Within HSE06 on r2SCAN geometries, an O atom (bonded to 2 Ga and 1 Zn at 1.83 to 1.91 Å) (the lower in coupling of 2 such) in amorphous Ga-Zn oxide (Ga:Zn = 5:1) (defect-free, quenched sample 6) (remark: such values missed their lab check; a learned potential made the glass) is found to have a ¹⁷O quadrupole coupling C_Q (eQV_zz/h) of 5.08 MHz.

An O atom (bonded to 2 In, 1 Ga and 1 Zn; 3.14 Å from the defect) at an O vacancy (charge +2; the missing O was bonded to 2 Ga and 1 Zn; nearest metals Zn at 2.1 Å, Ga at 2.3 Å, Ga at 2.9 Å, Ga at 3.0 Å and Zn at 3.7 Å) in non-crystalline In–Ga–Zn oxide with [In]:[Ga]:[Zn] = 1:2:1 was studied in HSE06 on r2SCAN geometries (remark: such values missed their lab check; a learned potential made the glass), where its ¹⁷O quadrupole coupling C_Q (eQV_zz/h) equals 2.34 MHz.

An O atom (bonded to 4 In at 2.20 to 2.33 Å) in a-In-Zn-O (cation ratio In:Zn = 2:1) (defect-free, melt-quenched sample 4) was studied in HSE06 on r2SCAN geometries (remark: such values missed their lab check; a learned potential made the glass), where its ¹⁷O quadrupole coupling C_Q (eQV_zz/h) equals -2.05 MHz.

An O atom (neighbours Ga at 1.82 Å (which has 5 O), In at 2.19 Å (5 O), In at 2.23 Å (6 O), In at 2.58 Å (7 O); 2.36 Å from the defect) at an O vacancy with one H 2.4 Å away (charge -1; as H on metal; the missing O was bonded to 1 In and 2 Ga; the metals nearest to the vacant site are Ga at 1.3 Å, In at 1.9 Å, Ga at 2.2 Å, Ga at 3.6 Å and In at 3.6 Å) in a-In-Ga-O (cation ratio In:Ga = 1:1) was studied in LAK on r2SCAN geometries (remark: such values missed their lab check; a learned potential made the glass; metals trap two of the electrons, and in HSE06 such forms are almost never as stable as charge +1), where its ¹⁷O quadrupole coupling C_Q (eQV_zz/h) equals 2.20 MHz and its electric field gradient asymmetry parameter equals 0.49.

Within LAK on r2SCAN geometries, an O atom (bonded to 3 In and 1 Ga; 3.01 Å from the defect) at an O vacancy holding one H (charge +1; as H on metal; the missing O was bonded to 4 In; nearest metals In at 2.2 Å, In at 2.3 Å, In at 2.3 Å, In at 2.4 Å and In at 3.6 Å) in amorphous In-Ga oxide (In:Ga = 3:1) (remark: such values missed their lab check; a learned potential made the glass) is found to have a ¹⁷O quadrupole coupling C_Q (eQV_zz/h) of -2.80 MHz.

An O atom (bonded to 1 In, 2 Ga and 1 Zn; 2.28 Å from the defect) at an O vacancy holding one H (charge +1; as H on metal; the missing O was bonded to 1 In, 2 Ga and 1 Zn; nearest metals Ga at 1.8 Å, In at 2.0 Å, Ga at 2.6 Å, Zn at 3.1 Å and Ga at 3.2 Å) in non-crystalline In–Ga–Zn oxide with [In]:[Ga]:[Zn] = 3:2:1 was studied in r²SCAN (remark: such values missed their lab check; a learned potential made the glass), where its ¹⁷O quadrupole coupling C_Q (eQV_zz/h) equals 2.09 MHz and its electric field gradient asymmetry parameter equals 0.65.

Within LAK on r2SCAN geometries, an O atom (of a hydroxyl; neighbours Ga at 1.86 Å (which has 4 O), Zn at 1.97 Å (4 O); H at 1.018 Å; 1.02 Å from the defect) at interstitial H (charge +1; as a hydroxyl; nearest metals Ga at 2.2 Å, Zn at 2.3 Å, Zn at 2.3 Å, Zn at 2.7 Å and Zn at 2.8 Å) in non-crystalline In–Ga–Zn oxide with [In]:[Ga]:[Zn] = 1:3:6 (remark: such values missed their lab check; a learned potential made the glass; includes a lasting rearrangement of the glass) is found to have a ¹⁷O quadrupole coupling C_Q (eQV_zz/h) of 5.77 MHz and an electric field gradient asymmetry parameter of 0.18.

An O atom (bonded to 2 Ga and 1 Zn; 3.23 Å from the defect) at an O vacancy holding one H (charge +1; as H on metal; the missing O was bonded to 3 Ga; nearest metals Ga at 1.9 Å, Ga at 2.4 Å, Ga at 2.8 Å, Zn at 2.9 Å and Zn at 3.4 Å) in a-Ga-Zn-O (cation ratio Ga:Zn = 1:1) was studied in HSE06 on r2SCAN geometries (remark: such values missed their lab check; a learned potential made the glass), where its ¹⁷O quadrupole coupling C_Q (eQV_zz/h) equals -3.37 MHz.

Within HSE06 on r2SCAN geometries, an O atom (bonded to 2 Ga and 1 Zn; 2.99 Å from the defect) at an O vacancy (charge +2; the missing O was bonded to 2 Ga and 1 Zn; nearest metals Zn at 2.3 Å, Ga at 2.9 Å, Ga at 2.9 Å, Zn at 3.0 Å and Zn at 3.2 Å) in a-Ga-Zn-O (cation ratio Ga:Zn = 1:5) (remark: such values missed their lab check; a learned potential made the glass; includes a lasting rearrangement of the glass) is found to have a ¹⁷O quadrupole coupling C_Q (eQV_zz/h) of 5.14 MHz.

An O atom (bonded to 1 In and 2 Ga; 3.64 Å from the defect) at interstitial H (charge -1; as a hydroxyl; nearest metals Ga at 2.3 Å, Zn at 2.6 Å, Ga at 2.6 Å, In at 2.8 Å and Zn at 2.9 Å) in non-crystalline In–Ga–Zn oxide with [In]:[Ga]:[Zn] = 1:4:1 was studied in r²SCAN (remark: such values missed their lab check; a learned potential made the glass; metals trap two of the electrons, and in HSE06 such forms are almost never as stable as charge +1; includes a lasting rearrangement of the glass), where its ¹⁷O quadrupole coupling C_Q (eQV_zz/h) equals 4.46 MHz and its electric field gradient asymmetry parameter equals 0.36.

Within r²SCAN, an O atom (bonded to 1 In and 2 Ga; 3.10 Å from the defect) (the higher in coupling of 2 such) at an O vacancy (charge 0; the missing O was bonded to 2 In and 1 Ga; nearest metals Ga at 1.4 Å, In at 2.1 Å, In at 2.5 Å, Ga at 2.9 Å and Ga at 3.3 Å) in a-In-Ga-O (cation ratio In:Ga = 1:2) (remark: such values missed their lab check; a learned potential made the glass) is found to have a ¹⁷O quadrupole coupling C_Q (eQV_zz/h) of 4.26 MHz and an electric field gradient asymmetry parameter of 0.72.

Within HSE06 on r2SCAN geometries, an O atom (bonded to 1 In and 2 Ga at 1.83 to 2.12 Å) in non-crystalline In–Ga–Zn oxide with [In]:[Ga]:[Zn] = 2:3:1 (defect-free, melt-quenched sample 3) (remark: such values missed their lab check; a learned potential made the glass) is found to have a ¹⁷O quadrupole coupling C_Q (eQV_zz/h) of 6.01 MHz.

Within r²SCAN, an O atom (bonded to 2 In and 2 Zn; 2.68 Å from the defect) at an O vacancy holding two H (charge 0; as two H on metals; the missing O was bonded to 1 Ga and 3 Zn; nearest metals Zn at 1.9 Å, Zn at 2.0 Å, Zn at 2.5 Å, Ga at 3.2 Å and Zn at 3.3 Å) in non-crystalline In–Ga–Zn oxide with [In]:[Ga]:[Zn] = 2:1:3 (remark: such values missed their lab check; a learned potential made the glass) is found to have a ¹⁷O quadrupole coupling C_Q (eQV_zz/h) of 3.13 MHz and an electric field gradient asymmetry parameter of 0.16.

Within r²SCAN, an O atom (bonded to 3 In; 3.75 Å from the defect) at an O vacancy holding two H (charge +2; as one H on metal and a hydroxyl; the missing O was bonded to 3 In; nearest metals In at 1.9 Å, In at 2.2 Å, In at 2.7 Å, In at 3.1 Å and In at 3.3 Å) in a-In-Zn-O (cation ratio In:Zn = 5:1) (remark: such values missed their lab check; a learned potential made the glass) is found to have a ¹⁷O quadrupole coupling C_Q (eQV_zz/h) of 4.84 MHz and an electric field gradient asymmetry parameter of 0.46.

Within r²SCAN, an O atom (bonded to 2 In and 2 Zn; 3.09 Å from the defect) at interstitial H (charge -1; as a hydroxyl; nearest metals In at 2.3 Å, Zn at 2.5 Å, In at 2.5 Å, In at 2.7 Å and Zn at 3.0 Å) in amorphous In-Ga-Zn oxide (In:Ga:Zn = 5:1:3) (remark: such values missed their lab check; a learned potential made the glass; metals trap two of the electrons, and in HSE06 such forms are almost never as stable as charge +1; includes a lasting rearrangement of the glass) is found to have a ¹⁷O quadrupole coupling C_Q (eQV_zz/h) of -1.25 MHz and an electric field gradient asymmetry parameter of 0.41.

An O atom (bonded to 3 Ga; 3.53 Å from the defect) at interstitial H (charge -1; as H on metal; nearest metals Ga at 1.5 Å, Ga at 2.3 Å, Ga at 2.9 Å, Ga at 3.3 Å and In at 3.4 Å) in a-In-Ga-O (cation ratio In:Ga = 1:5) was studied in HSE06 on r2SCAN geometries (remark: such values missed their lab check; a learned potential made the glass; usually not the lowest form at this charge), where its ¹⁷O quadrupole coupling C_Q (eQV_zz/h) equals 5.16 MHz.

Within r²SCAN, an O atom (bonded to 2 In and 2 Zn; 3.99 Å from the defect) at an O vacancy holding one H (charge -1; as H on metal; the missing O was bonded to 2 Ga and 2 Zn; nearest metals Ga at 1.6 Å, Zn at 1.7 Å, Zn at 2.0 Å, Ga at 2.5 Å and Zn at 3.4 Å) in a-InGaZnO₄ cooled at a rate of 3 × 10¹² K/s (remark: such values missed their lab check; a learned potential made the glass; it may ionize in a larger cell; metals trap two of the electrons, and in HSE06 such forms are almost never as stable as charge +1) is found to have a ¹⁷O quadrupole coupling C_Q (eQV_zz/h) of -1.69 MHz and an electric field gradient asymmetry parameter of 0.64.

An O atom (bonded to 2 In and 2 Zn; 3.07 Å from the defect) at an O vacancy holding two H (charge +2; as one H on metal and a hydroxyl; the missing O was bonded to 1 In and 2 Zn; nearest metals Zn at 1.9 Å, Zn at 2.0 Å, In at 2.1 Å, In at 3.3 Å and Ga at 3.4 Å) in amorphous In-Ga-Zn oxide (In:Ga:Zn = 3:1:2) was studied in LAK on r2SCAN geometries (remark: such values missed their lab check; a learned potential made the glass), where its ¹⁷O quadrupole coupling C_Q (eQV_zz/h) equals 2.66 MHz.

An O atom (bonded to 2 In and 2 Zn; 2.02 Å from the defect) at interstitial H (charge +1; as a hydroxyl; nearest metals Zn at 2.4 Å, Zn at 2.5 Å, Zn at 2.5 Å, Zn at 2.7 Å and In at 3.2 Å) in non-crystalline In–Ga–Zn oxide with [In]:[Ga]:[Zn] = 1:1:4 was studied in r²SCAN (remark: such values missed their lab check; a learned potential made the glass), where its ¹⁷O quadrupole coupling C_Q (eQV_zz/h) equals 2.82 MHz and its electric field gradient asymmetry parameter equals 0.83.

Within r²SCAN, an O atom (bonded to 3 In; 3.32 Å from the defect) at an O vacancy (charge 0; the missing O was bonded to 2 In and 2 Zn; nearest metals In at 1.8 Å, Zn at 1.8 Å, Zn at 2.5 Å, In at 2.7 Å and Zn at 3.1 Å) in a-In-Zn-O (cation ratio In:Zn = 1:2) (remark: such values missed their lab check; a learned potential made the glass; the sign means little, as η is near 1) is found to have a ¹⁷O quadrupole coupling C_Q (eQV_zz/h) of 3.75 MHz and an electric field gradient asymmetry parameter of 0.91.

An O atom (neighbours Zn at 1.96 Å (which has 4 O), Ga at 2.04 Å (5 O), In at 2.11 Å (6 O), Zn at 2.24 Å (5 O); 3.94 Å from the defect) at an O vacancy holding two H (charge 0; as two H on metals; the missing O was bonded to 2 In and 1 Zn; nearest metals Zn at 2.0 Å, In at 2.1 Å, Zn at 2.9 Å, In at 3.1 Å and Zn at 3.4 Å) in non-crystalline In–Ga–Zn oxide with [In]:[Ga]:[Zn] = 2:1:2 was studied in LAK on r2SCAN geometries (remark: such values missed their lab check; a learned potential made the glass; includes a lasting rearrangement of the glass), where its ¹⁷O quadrupole coupling C_Q (eQV_zz/h) equals 2.85 MHz and its electric field gradient asymmetry parameter equals 0.66.

Within r²SCAN, an O atom (bonded to 4 In at 2.07 to 2.37 Å) in non-crystalline In–Ga–Zn oxide with [In]:[Ga]:[Zn] = 4:1:1 (defect-free, melt-quenched sample 7) (remark: such values missed their lab check; a learned potential made the glass) is found to have a ¹⁷O quadrupole coupling C_Q (eQV_zz/h) of 3.02 MHz and an electric field gradient asymmetry parameter of 0.74.

An O atom (bonded to 4 In; 2.48 Å from the defect) at an O vacancy holding one H (charge -1; as H on metal; the missing O was bonded to 3 In; nearest metals In at 1.7 Å, In at 1.9 Å, In at 2.2 Å, In at 3.3 Å and In at 3.7 Å) in amorphous In₂O₃ (a-In₂O₃) was studied in HSE06 on r2SCAN geometries (remark: such values missed their lab check; a learned potential made the glass; the structure isn't a minimum in HSE06; it may ionize in a larger cell; metals trap two of the electrons, and in HSE06 such forms are almost never as stable as charge +1), where its ¹⁷O quadrupole coupling C_Q (eQV_zz/h) equals 0.94 MHz.

Within LAK on r2SCAN geometries, an O atom (bonded to 2 Ga and 1 Zn; 3.97 Å from the defect) at an O vacancy (charge +2; the missing O was bonded to 2 Ga and 2 Zn; nearest metals Ga at 2.1 Å, Ga at 2.3 Å, Zn at 2.4 Å, Zn at 2.7 Å and Ga at 3.6 Å) in a-Ga-Zn-O (cation ratio Ga:Zn = 2:1) (remark: such values missed their lab check; a learned potential made the glass) is found to have a ¹⁷O quadrupole coupling C_Q (eQV_zz/h) of 4.27 MHz.

Within LAK on r2SCAN geometries, an O atom (bonded to 3 Ga; 3.94 Å from the defect) at an O vacancy holding two H (charge +2; as one H on metal and a hydroxyl; the missing O was bonded to 3 Ga; nearest metals Ga at 1.8 Å, Ga at 1.9 Å, Ga at 2.3 Å, Ga at 3.0 Å and Ga at 3.7 Å) in amorphous Ga₂O₃ (a-Ga₂O₃) (remark: such values missed their lab check; a learned potential made the glass) is found to have a ¹⁷O quadrupole coupling C_Q (eQV_zz/h) of 5.24 MHz.

An O atom (bonded to 2 In and 2 Zn; 3.85 Å from the defect) at an O vacancy holding one H (charge +1; as H on metal; the missing O was bonded to 1 In and 3 Zn; nearest metals In at 1.8 Å, Zn at 2.1 Å, Zn at 2.3 Å, Zn at 3.1 Å and Zn at 3.3 Å) in a-In-Zn-O (cation ratio In:Zn = 1:1) was studied in LAK on r2SCAN geometries (remark: such values missed their lab check; a learned potential made the glass; includes a lasting rearrangement of the glass), where its ¹⁷O quadrupole coupling C_Q (eQV_zz/h) equals -1.73 MHz.

An O atom (bonded to 2 In and 2 Zn; 3.79 Å from the defect) at an O vacancy holding one H (charge +1; as H on metal; the missing O was bonded to 1 In and 3 Zn; nearest metals Zn at 2.0 Å, Zn at 2.1 Å, In at 2.4 Å, Zn at 2.8 Å and Zn at 3.4 Å) in a-In-Zn-O (cation ratio In:Zn = 1:3) was studied in HSE06 on r2SCAN geometries (remark: such values missed their lab check; a learned potential made the glass), where its ¹⁷O quadrupole coupling C_Q (eQV_zz/h) equals 1.31 MHz.

An O atom (bonded to 3 In; 3.11 Å from the defect) at an O vacancy holding one H (charge -1; as H on metal; the missing O was bonded to 4 In; nearest metals In at 2.0 Å, In at 2.0 Å, In at 2.5 Å, In at 2.5 Å and Zn at 3.4 Å) in non-crystalline In–Ga–Zn oxide with [In]:[Ga]:[Zn] = 10:1:1 was studied in r²SCAN (remark: such values missed their lab check; a learned potential made the glass; it may ionize in a larger cell; metals trap two of the electrons, and in HSE06 such forms are almost never as stable as charge +1), where its ¹⁷O quadrupole coupling C_Q (eQV_zz/h) equals 4.02 MHz and its electric field gradient asymmetry parameter equals 0.12.